| Compound | Case | Functional | Remark | ΔE vs. Pca2_1 [meV per formula unit] |
|---|---|---|---|---|
| antipolar orthorhombic (Pbca) ZrO2 with Sc on 6.25% of the cation sites and Mo on 3.12% of the cation sites | stress-free, one quasi-random Zr29Sc2MoO64 cell | DFT (PBEsol) | not checked against measurements | -8.3 |